First-principles data

crystal, symmetry, method, remark, result, expt.
La2Sc2Ru3H2, I4/mmm, r2SCAN meta-GGA, -, density 7.01 g/cm³; cohesive energy 4.79 eV/atom; states at Fermi level 0.56 per eV per atom, -
Sn knock-out event in GaSb at −1% lattice strain, -, VASP (LDA), -, displacement threshold 8.95 eV; barrier against return 0.736 eV; pair's relaxation volume -13.7 Å³, -
perovskite potassium zinc trifluoride, "Pm-3m, no. 221", r²SCAN+rVV10, -, density 4.10 g/cm³; energy above competing phases -25 meV/atom; cohesive energy 3.93 eV/atom, "density 4.024 g/cm³ (cubic perovskite, 295 K, X-ray density)"
MgCoGe, "P4/nmm, no. 129", r2SCAN meta-GGA, the magnetic order is undecided, largest atomic moment 0.36 μB; magnetisation 0.00 T; size of the spin polarisation at Fermi level 0.0 %; lead of parallel spins over the best other order -1 meV per magnetic atom, -
defect chalcopyrite mercury indium selenide, -, HSE06+D3, -, energy of formation -0.6 eV per atom, -
delafossite CuTaN2, R-3m, r2SCAN meta-GGA, -, density 9.15 g/cm³; energy above competing phases 149 meV/atom; cohesive energy 6.06 eV/atom, -
GeSi10N12, "I-43m, no. 217", r2SCAN meta-GGA, -, shear modulus 120 GPa; Young's modulus 299 GPa, -
silver (100) covered by two layers of NiO and then one of NiO at −0.5% strain, -, VASP (PBE+U), -, work function 3.52 eV; ordering energy 61.4 meV; work of separation 0.456 J/m², -